{"formula": "MgFe2O5", "sg": "Cmcm", "case": "for T = 300 K", "xc": "r2SCAN+U", "frequency at 50% cumulative lattice thermal conductivity [cm^-1]": 80, "frequency at 90% cumulative lattice thermal conductivity [cm^-1]": 237}
{"formula": "MgV2O2F6", "sg": "P1", "case": "for T = 600 K", "xc": "r2SCAN+U", "frequency at 50% cumulative lattice thermal conductivity [cm^-1]": 58, "frequency at 90% cumulative lattice thermal conductivity [cm^-1]": 320}
{"formula": "GdCuO3", "sg": "Pnma", "case": "for T = 600 K", "xc": "DFT-r2SCAN", "frequency at 50% cumulative lattice thermal conductivity [cm^-1]": 64, "frequency at 90% cumulative lattice thermal conductivity [cm^-1]": 220}
{"formula": "CuMnHfSe4", "sg": "Imma", "case": "for T = 300 K", "xc": "DFT-r2SCAN", "frequency at 50% cumulative lattice thermal conductivity [cm^-1]": 31, "frequency at 90% cumulative lattice thermal conductivity [cm^-1]": 82}
{"formula": "V2O3F", "sg": "Cmcm", "case": "for T = 300 K", "xc": "r2SCAN+U", "frequency at 50% cumulative lattice thermal conductivity [cm^-1]": 102, "frequency at 90% cumulative lattice thermal conductivity [cm^-1]": 274}
{"formula": "MnCu7", "sg": "Fm-3m", "case": "for T = 300 K", "xc": "DFT-r2SCAN", "frequency at 50% cumulative lattice thermal conductivity [cm^-1]": 103, "frequency at 90% cumulative lattice thermal conductivity [cm^-1]": 178}
{"formula": "Cu2MgSiTe4", "sg": "I-42m", "case": "at 600 K", "xc": "r2SCAN+rVV10", "frequency at 50% cumulative lattice thermal conductivity [cm^-1]": 30, "frequency at 90% cumulative lattice thermal conductivity [cm^-1]": 73}
{"formula": "SrGa2S4", "sg": "I422", "case": "for T = 600 K", "xc": "DFT-r2SCAN", "frequency at 50% cumulative lattice thermal conductivity [cm^-1]": 75, "frequency at 90% cumulative lattice thermal conductivity [cm^-1]": 153}
{"formula": "ZnGaSnSb3", "sg": "Imm2", "case": "for T = 600 K", "xc": "r2SCAN+rVV10", "frequency at 50% cumulative lattice thermal conductivity [cm^-1]": 36, "frequency at 90% cumulative lattice thermal conductivity [cm^-1]": 79}
{"formula": "ABW-type CsAlSiO4", "case": "for T = 300 K", "xc": "DFT-r2SCAN", "frequency at 50% cumulative lattice thermal conductivity [cm^-1]": 164, "frequency at 90% cumulative lattice thermal conductivity [cm^-1]": 512}
{"formula": "Hf3Ni4Bi2Sb2", "sg": "I-42m", "case": "for T = 300 K", "xc": "DFT-r2SCAN", "frequency at 50% cumulative lattice thermal conductivity [cm^-1]": 43, "frequency at 90% cumulative lattice thermal conductivity [cm^-1]": 102}
{"formula": "Ba3Er2Cu2PtO10", "sg": "C2/m", "case": "at 600 K", "xc": "DFT-r2SCAN", "frequency at 50% cumulative lattice thermal conductivity [cm^-1]": 49, "frequency at 90% cumulative lattice thermal conductivity [cm^-1]": 184}